According to r²SCAN, of the electrons alone, RbTlSb2Te4 (No. 166) has a birefringence of 1.505 and a refractive index of 4.117.
At the r2SCAN meta-GGA level, Ca8Si19O40F12 (No. 1) shows a formation energy of -3.28 eV/atom.
At the r2SCAN meta-GGA level, NbTc2Ge (No. 225) shows a volume of 14.9 Å³/atom.
At the HSE06 hybrid DFT level, Na2TiO3 (No. 15) shows a volume of 10.9 Å³/atom.
According to r2SCAN meta-GGA, Bi2Ir2O7 pyrochlore has a formation energy of -1.11 eV/atom.
According to r²SCAN+rVV10, LiY3SiS7 (No. 173) has a largest coupling of a longitudinal thickness vibration of 24.4 %, a largest longitudinal piezoelectric strain coefficient of 61.5 pC/N, a largest longitudinal piezoelectric stress coefficient of 2.12 C/m², a largest transverse coefficient e31,f of a clamped film of 2.04 C/m², a largest longitudinal piezoelectric voltage coefficient of 191.2 mV m/N and a largest harvesting figure e31,f²/ε of 18.0 GPa.
At the PBEsol, for the best-conducting or the mean polarisation level, Y3Pd2Pt4In3 (P-3m1) (wavelength: 633, thickness: 10) (remark: above a zero of ε1 at 2.45 eV that is too damped to count) shows an energy of the lowest plasmon for the best-conducting or the mean polarisation of 11.87 eV.
At the r²SCAN+rVV10 level, LaPS (No. 62) shows a net magnetic moment of 0.00 μB/atom.
At the r²SCAN+rVV10 with independent particles and HSE06's gap, where absorption reaches 1 per μm level, ClF (No. 14) (remark: 0.62 eV above the gap) shows a photon energy at which absorption reaches 1 per μm of 4.43 eV.
At the r²SCAN+rVV10 level, GePH (No. 156) shows a density of 3.12 g/cm³, an energy above competing phases of 85 meV/atom and a cohesive energy of 3.25 eV/atom.
According to r²SCAN+rVV10, Cu3AuB4Se8 (No. 81) has a net magnetic moment of 0.00 μB/atom.
According to a calculation of effective masses (r²SCAN on HSE06+D3's structure, without spin-orbit coupling), hawleyite (CdS) has a hole mass in the lightest direction of 0.84 mₑ, a hole mass in the heaviest direction of 0.84 mₑ, a holes' distance to the next band at their edge of 0.00 eV, an electrons' least distance to the next band, among the states near their edge of 5.00 eV and a holes' least distance to the next band, among the states near their edge of 0.00 eV. Measurements on CdS (wurtzite, P63mc) find a hole mass of 0.8 m_e.